[r2SCAN meta-GGA] reduced-density amorphous InGaZnO₄ (ρ = 5.53 g cm⁻³), 9 non-hydroxyl O atoms (those within 4 Å of the defect) at interstitial H (charge -1; as a hydroxyl; nearest metals Zn at 2.3 Å, Zn at 2.4 Å, Ga at 3.0 Å, In at 3.0 Å and Zn at 3.0 Å) (remark: not checked against measurements; a learned potential made the glass; metals trap two of the electrons, and in HSE06 such forms are almost never as stable as charge +1; includes a lasting rearrangement of the glass; without the cell's charged background, about 0.2 eV higher per unit of positive charge): initial-state contribution to the mean oxygen 1s binding-energy shift from the same atoms in the absence of the defect = -0.29 eV